First-principles data

| compound | case | functional | remark | result |
|---|---|---|---|---|
| β-silicon nitride | B-H pair (B_Si–H_i), charge 0, atom: B with 3 N at 1.47 to 1.52 Å, part of the defect | r2SCAN | - | ground-state Bader charge of B 2.23 e |
| HN(CH3)2 adsorbed on Co/Si-terminated CoSi(100) | - | detailed balance with unit sticking on optB88-vdW//rev-vdW-DF2 | the same calculation in rev-vdW-DF2 missed its lab check on binding energies | log10(kd/s⁻¹) for desorption at 200 °C 2.1; log10(kd/s⁻¹) for desorption at 300 °C 4.7; log10(kd/s⁻¹) for desorption at 400 °C 6.4 |
| H_i near the a-SiO2/a-InGaZnO4 interface | host a-InGaZnO4, depth from interface 2: 1.9 Å, bonded neighbors: 1 O at q = +1, 1 O at q = -1 | TASK | one site in one model; one charge is only metastable; the glass itself may hold the carrier; the H stays a proton, with its electrons on the stack's own atoms; the same calculation in HSE06 missed its lab check | defect level (+1/0) above EV of a-InGaZnO4 3.43 eV |
| gas-phase EI fragmentation ZnCl(O2CH) + e⁻ → [O2CH]⁺ (rearrangement ion) + ZnCl + 2e⁻ | - | ωB97M-V//ωB97X-D3(BJ) | not checked against measurements | thermochemical threshold at 0 K 11.90 eV |
| gas-phase reaction SnH3(NMe2) → SnH4 + MeN=CH2 | - | ωB97M(2)//PBE0-D3(BJ) | not checked against measurements | enthalpy of activation, ΔH‡, at T = 298 K for one step 268.4 kJ/mol |
| gas-phase protolysis WH2Cp2 + HCl → WH2CpCl + CpH | - | ωB97M-V//ωB97X-D3(BJ) | this method missed its lab check on activation energies; the saddle lies below the separated products; a far lower saddle may exist | enthalpic barrier at 298 K from infinitely separated reactants along the singlet reaction path 110.7 kJ/mol |
| OH⁻ attack on a Si(OSiH3)2Cl-OSiH3 cluster representing SiO2 with Si–O bond rupture in aqueous medium | 3 added explicit waters, c(etchant) = 1 mol/L, along the associative path | r2SCAN-D4/SMD//B3LYP-D4 | this method missed its lab check | Gibbs free energy barrier at 25 °C (largest rise from the reactants or any preceding minimum) 58.3 kJ/mol; log10(k_Eyring/s⁻¹) per bond at 25 °C with 1 mol/L etchant 2.6 |
| bare RuAl(110) surface | O atom (bonded to Al and 2 Ru of the surface) of reacted RuO4 (split into O2Ru (on Al and Ru) and 2 × O (on Al and Ru)), θ = 1.00 nm⁻² | r2SCAN ΔSCF on r2SCAN+rVV10 geometries | not checked against measurements; other products may be lower | ΔBE(O 1s) vs. O bonded to Ru in RuO4(g) (adsorbate-free surface work function Φ added) -4.76 eV; O 1s BE shift, initial-state part (adsorbate-free surface WF added, reference: O bonded to Ru in gas-phase RuO4) -1.84 eV; O 1s BE shift due to final-state effects, referenced to O bound to Ru in RuO4 vapor (WF of the adsorbate-free surface added to the BE) -2.92 eV |
| polar orthorhombic (Pca21) Hf0.5Zr0.5O2 with uncompensated vacancies on 1.56% of the O sites | stress-free, one quasi-random Hf16Zr16O63 cell, uniform polarization reversal with the polar and spacer layers swapping roles | HSE06 on r2SCAN+rVV10 geometries | not checked against measurements | energy barrier for polarization reversal 58.2 meV per formula unit |
| scission of surface-bound C2H5 into surface-bound CH3 and CH2 on W(110) | - | RPBE//rev-vdW-DF2 | not checked against measurements | energy change of the surface reaction, each species adsorbed on its own -0.50 eV |
| InGaZnO4 quenched into the amorphous state at 270 K ps⁻¹ | O atom (bonded to 1 In, 1 Ga and 2 Zn; 3.68 Å from the defect) at interstitial H (charge -1; as a hydroxyl; nearest metals Ga at 2.4 Å, In at 2.5 Å, Zn at 2.6 Å, In at 2.7 Å and Zn at 2.7 Å) | r2SCAN | not checked against measurements; a learned potential made the glass; it may ionize in a larger cell; metals trap two of the electrons, and in HSE06 such forms are almost never as stable as charge +1; includes a lasting rearrangement of the glass; without the cell's charged background, about 0.2 eV higher per unit of positive charge; with the core hole its sign may differ | initial-state oxygen 1s core-electron binding energy minus its mean value in the film without defects -0.12 eV; initial-state O 1s core-level shift (CLS) from the same atom's binding energy in the pristine structure 0.01 eV |
| Ru(0001) (clean surface) | reaction HfCp(NMe2)3 → C11H22HfN3* + H* (by C-H scission; HfCp(NMe2)3 = (cyclopentadienyl)tris(dimethylamido)hafnium) at a full inhibitor layer of bis(dimethylamino)dimethylsilane (bound by SiMe2(NMe2)2 → SiC6H17N2* + ½ H2; 1.9 per nm²), less one molecule per cell,, 1.57 nm² supercell, gas pressure 10 Pa | transition-state theory on optB88-vdW//r2SCAN+rVV10 | not checked against measurements; assumes that the H is carried off; with estimated vibrations | log10 of the net rate per site in s⁻¹ at 150 °C, ignoring competing reactions 4.1; log10 of the net rate per site in s⁻¹ at 250 °C, ignoring competing reactions 4.0; log10 of the net rate per site in s⁻¹ at 350 °C, ignoring competing reactions 2.9 |